## RhAl3 (Cmcm)
LDA results
density of states within about 0.2 eV of the Fermi level: 0.366 states/eV per atom

## Sn2SiC (P3m1), +2% uniaxial deformation along [0001], cell otherwise fixed
HSE06 results
density of states within about 0.2 eV of the Fermi level: 0.100 states/eV per atom
energy relative to the unstrained cell: 5.313 meV/atom
uniaxial stress, positive in tension: 3.962 GPa